formula & symmetry & system & method & remark & result \\
\hline
Si3H8 adsorbed on Ni-terminated δ-Ni2Si(100) (axes b < a < c) precovered with 2.9 CH2CHCH2 per nm² & - & 1.05 nm² cell & optB88-vdW//rev-vdW-DF2 & the same calculation in rev-vdW-DF2 missed its lab check on clean surfaces; the layer rearranges into a higher form than its reference, and a lower one may exist; an adsorbate has partly split; it may split as it lands & adsorbate binding energy (negative = attractive) -1.89 eV; shift in adsorption energy vs. the clean surface (positive if weaker) 1.32 eV \\
hafnium & P6₃/mmc & Rh impurity & optB86b-vdW on r2SCAN geometries & the same calculation in r2SCAN missed its lab check & equilibrium activation enthalpy of interstitial diffusion, with its most stable site as the zero of energy 1.87 eV \\
diamond-cubic germanium & Fd3̄m & tantalum at a substitutional site (TaGe), defect charge +1, off-center Ta resembling an interstitial next to a vacancy, scattering by free carriers excluded, 1e20 defects per cm³, at 300 K within the RTA & r2SCAN + T-matrix and Boltzmann transport & this method missed its lab check on dopants that give free carriers & frequency below which phonons contribute 50% of κL 0.84 THz; phonon mean free path Λ corresponding to a normalized cumulative thermal conductivity of 50% 1400 nm \\
PZT 50/50 & R3m & substitutional manganese on the zirconium site (MnZr) & DFT-HSE06 & the carriers may be the host's own; a charge may not be stable; a further charge may be stable; this method missed its lab check & lowest stable defect charge state -3 e \\
breaking of the Si-Ge bond in a cluster model of SiGe, SiF₃-Ge(SiH₃)₃, on reaction with F⁻ in the aqueous phase & - & with 3 extra explicit water molecules and 1 M etchant, via an associative route & r2SCAN-D4/SMD//B3LYP-D4 & this method missed its lab check; no saddle was found, so a constrained structure stands in for it & free energy of the Si–F bond-forming transition state TS1 relative to the isolated reactants at 25 °C 26.6 kJ/mol \\
[Co(C₆H₆O₇)(H₂O)₃]+ in aqueous media & - & octahedral, singlet, ligand bound by 1 alcohol OH and 2 carboxyl O, protonated at carboxyl O and coordinated alcohol O; ligand, in any protonation state: citrate & ωB97M-V/SMD//B3LYP-D4 with no outer waters & a species may have a lower form & Wiberg bond order between cobalt and the coordinated carboxyl oxygen 0.46; bond order (Wiberg) between Co and the ligand alcohol OH 0.37; Co–Ow Wiberg bond index (min) 0.29; highest Wiberg bond index (WBI) between Co and a coordinated water molecule 0.32 \\
reaction Ir(EtCp)(cod)* → Ir(cyclo[CCH2CH2CHCHCH2CH2CH])(EtCp)* + H* on Ir(211) precovered with 7.7 CO per nm² & - & 1.82 nm² cell, cod: 1,5-cyclooctadiene & harmonic transition-state theory on rev-vdW-DF2 & this method missed its lab check on clean surfaces' barriers; the barrier may be too high, as the path starts above the reactants' lowest state; any barrier to entering the layer is left out; may be too fast, as any rise to the separated fragments isn't counted & log10(reaction probability per collision from the gas) at 300 °C, site blocking by the layer ignored -5.3 \\
slab model of the monoclinic Hf₀.₅Zr₀.₅O₂ (101) surface (P21/c, free-standing, 8 cation layers) & - & 3 H₂O adsorbed on each side of the slab per 41 Å² cell, alternating Hf and Zr cation planes & r2SCAN+rVV10 & not checked against measurements; sensitive to the arrangement of H; the k-mesh can miss a band edge & electron affinity from the bulk CBM, averaged over both surfaces 1.84 eV \\
IGZO & P2/m & fluorine–fluorine complex (Fᵢ–F(O)), cations ordered, O site, first shell of 2 Ga + 2 Zn with mean distance 1.99 Å, m_tot = 2 μB at q = +2 and 1 μB at q = +1, metastable (not lowest-energy) state at q = +1 & HISS & this method missed its lab check & (2+/1+) charge transition level above the VBM 0.64 eV; (2+/1+) charge transition level below the CBM 3.41 eV \\
Sn adatom on a freestanding InSe monolayer & - & - & rev-vdW-DF2 & not checked against measurements & binding energy of the free neutral atom to the sheet (positive if bound) 1.54 eV \\
post-reaction complex of the silylation GaF₃ + Si₂Cl₆ → Ga(SiCl₃)F₂ + SiCl₃F in the gas phase & - & total electron spin 0 & PBE0-D3(BJ)//ωB97X-D3(BJ) & not checked against measurements & ΔH_298 with respect to the isolated reactants -120.1 kJ/mol \\
monoclinic hafnium oxide & P2₁/c & tungsten–silicon complex (WHf–SiHf), charge -2, spin 1, about C1 symmetry, nucleus: O with 1 Si at 1.70 Å and 2 Hf at 2.13 to 2.15 Å, 4.6 Å from the atom with the most spin & PBEsol on HSE06 geometries & may be spin-contaminated & ¹⁷O isotropic hyperfine coupling constant 14.5 MHz; anisotropic part b of the ¹⁷O hyperfine interaction (A∥ = a_iso + 2b) 3.60 MHz; nuclear quadrupole coupling constant of ¹⁷O 2.41 MHz; spin-up minus spin-down electron count in the atom's Voronoi cell -0.044 electrons \\
wurtzite aluminum nitride & P6₃mc & substitutional phosphorus on the aluminum site (PAl), spin magnetic moments of 0 and 1 μB in charge states +2 and +1, respectively & DFT-r2SCAN & one charge is never the lowest (negative U); such energies were too low in their lab check & vertical optical transition energy for electron ionization at q = +1 2.78 eV; photon energy of vertical emission on hole capture at charge +1, if radiative 2.12 eV \\
wurtzite gallium nitride & P6₃mc & germanium–fluorine complex (GeGa–FN), spin magnetic moments of 0 and 1 μB in charge states +3 and +2, respectively & HSE06 + one-dimensional multiphonon theory & one charge is never the lowest (negative U); the pair isn't bound at some charges; one vibration describes it poorly; from an extrapolated curve; near or past the s-wave limit, so it only shows fast capture; such values missed their lab check badly, and real capture can be far faster & electron trapping cross-section at 300 K, direct multiphonon mechanism, trap charge +3 before capture 4.5e-12 cm²; electron trapping cross-section at 150 K, direct multiphonon mechanism, trap charge +3 before capture 1.1e-11 cm²; electron trapping cross-section at 450 K, direct multiphonon mechanism, trap charge +3 before capture 2.6e-12 cm²; direct multiphonon electron capture coefficient at 300 K for the defect in charge state +3 0.00012 cm³/s; activation energy of the electron capture cross-section near 300 K, charge state +3 -0.03 eV \\
Mo-doped In₂O₃ (Ia-3, 4.8×10²⁰ cm⁻³, 1.56% of In sites substituted) & - & periodically repeated neutral dopants, site with 6 O neighbors and point symmetry -3, r2SCAN lattice constants of the pristine host, no SOC & DFT-r2SCAN & not checked against measurements & theoretical undoped band-gap energy Eg0 1.647 eV \\
decomposition of TaCl₅* to TaCl₄* + Cl* over aluminum-terminated Al₃Ta(110) with preadsorbed iodine (4.3 atoms/nm²) & - & surface cell area 1.4 nm² & optB88-vdW//rev-vdW-DF2 & the same calculation in rev-vdW-DF2 missed its lab check on clean surfaces' barriers; the layer rearranges into a higher form than its reference, and a lower one may exist; an adsorbed state may be short-lived & reverse activation barrier from the separately adsorbed products 0.41 eV \\